DFT results

- Hf3VSe8, two-dimensional structure, -1.6% biaxial strain in its plane: PBEsol (remark: doubtful) electron work function 5.18 eV
- ordered TiS0.5Se1.5, two-dimensional structure: rev-vdW-DF2 electron work function 5.47 eV
- Nb2CO2, two-dimensional structure, -1% biaxial strain in its plane: PBE electron work function 5.80 eV
- NbCoTe2, two-dimensional structure, +2% biaxial strain in its plane: r²SCAN electron work function 4.69 eV
- TaWS2Se2, two-dimensional structure: PBEsol electron work function 5.61 eV
- vanadium(IV) selenide, two-dimensional structure: rVV10 electron work function 5.18 eV
- ZrSnSe4, two-dimensional structure, on the lattice of ZrSnS4: LDA electron work function 5.71 eV
- Ta2Se3S, sheet: PBE electron work function 4.70 eV
- tantalum(IV) selenide, two-dimensional structure, on the lattice of TaS2: PBE electron work function 4.67 eV
- TiSSe, two-dimensional structure, on the lattice of MoSSe: HSE06 (remark: doubtful: this k-mesh is coarse for a metal) electron work function 5.06 eV
- ordered Hf0.5Ti0.5Se2, two-dimensional structure: PBEsol electron work function 5.33 eV
- tungsten(IV) sulfide, two-dimensional structure: PBE electron work function 4.89 eV
- TaWS4, two-dimensional structure: PBEsol electron work function 5.87 eV
- PdTaNbS6, two-dimensional structure, +3% biaxial strain in its plane: PBEsol electron work function 5.68 eV
- MoSSe, two-dimensional structure, on the lattice of GeSSe: PW91 (remark: doubtful) electron work function 5.39 eV
- NbWS3Se, sheet: PBEsol (remark: doubtful) electron work function 5.91 eV
- Fe2AsCl, two-dimensional structure, +0.8% uniaxial strain along a shortest lattice vector: PBE (remark: doubtful) electron work function 5.10 eV
- ZrCl, sheet: LDA electron work function 4.06 eV
- TiVSe2Te2, two-dimensional structure, +1% biaxial strain in its plane: LDA (remark: doubtful) electron work function 4.86 eV
- HfMoS4, two-dimensional structure, +2.25% biaxial strain in its plane: rev-vdW-DF2 electron work function 6.40 eV
- ZrSnS2Se2, two-dimensional structure, -1% uniaxial strain along a shortest lattice vector: optB88-vdW electron work function 6.06 eV
- WReO6, two-dimensional structure: LDA (remark: doubtful) electron work function 6.21 eV
- MnAlP2S6, sheet: PBEsol electron work function 4.05 eV
- iron monoselenide, two-dimensional structure: HSE06 (remark: doubtful: this k-mesh is coarse for a metal) electron work function 4.48 eV